* reaction SiH(SiH3)2(g) → SiH3SiH(g) + SiH3(g): ωB97M-V//ωB97X-D3(BJ) (remark: not checked against measurements) D_0 2.46 eV
* SiHCl2* dissociation to SiHCl* + Cl* at the (321) surface of molybdenum: harmonic transition-state theory on RPBE//rev-vdW-DF2 log10 of the forward rate coefficient in s⁻¹ at 200 °C 12.2, log10 of the forward rate coefficient in s⁻¹ at 300 °C 12.3, log10 of the forward rate coefficient in s⁻¹ at 400 °C 12.4, lg(k_rev/s⁻¹) at 300 °C, site-normalised, unit coverages 1.1
* gas-phase dissociation MgH(NEtMe)⁺ → Mg(NEtMe)⁺ (rearranged) + H: ωB97M-V//ωB97X-D3(BJ) (remark: not checked against measurements) energy change on dissociation at 0 K 2.47 eV
* loss of one H atom from adsorbed CH3OH to the Al/Ir-terminated IrAl(110) surface, leaving CH2OH* and H*: r2SCAN+rVV10//rev-vdW-DF2 (remark: the same calculation in rev-vdW-DF2 missed its lab check) energy barrier for the surface reaction from the adsorbed initial state 0.74 eV, transition-state energy relative to the gas-phase reactant -0.12 eV
* bare amorphous InGaZnO4 substrate, C atom (bonded to 2 H, C and S) of intact adsorbed EtSH, at a coverage of 0.86/nm²: r2SCAN+rVV10 (remark: one small patch, and a learned potential made the glass; at best metastable, as a reacted form is lower) bond distance R(C–H) 1.09 Å, r(C-C) 1.51 Å, bond distance R(C–S) 1.84 Å, height relative to the topmost heavy atom of the surface before adsorption 0.7 Å
* gas-phase insertion reaction of SiCl2 with MoF6 giving Mo(SiCl2F)F5: CCSD(T)//ωB97X-D3(BJ) (remark: the same calculation in ωB97M-V missed its lab check on activation energies; its basis overbinds saddles with such heavy atoms, so the barrier is probably too low) enthalpic barrier at 298 K from infinitely separated reactants along the singlet reaction path 41.4 kJ mol⁻¹
* gas-phase reaction TiCl4 + SiH4 → TiHCl3 + SiH3Cl: transition-state theory on ωB97M-V//PBE0-D3(BJ) (remark: not checked against measurements) log10 of the pseudo-first-order rate coefficient (s⁻¹) at 200 °C under 100 Pa of the co-reactant -10.2, log10 of the pseudo-first-order rate coefficient (s⁻¹) at 300 °C under 100 Pa of the co-reactant -7.7, log10 of the pseudo-first-order rate coefficient (s⁻¹) at 400 °C under 100 Pa of the co-reactant -6.0
* the reaction RuF5* + SiH3* → RuF4* + SiH3F* on Ru(0001): r2SCAN+rVV10//rev-vdW-DF2 (remark: the same calculation in rev-vdW-DF2 missed its lab check; a lower path, on which other bonds change too, may exist; a reactant or product has no intact minimum; further bonds break past the saddle) ETS − EIS, with the reactants adsorbed separately as the initial state 1.02 eV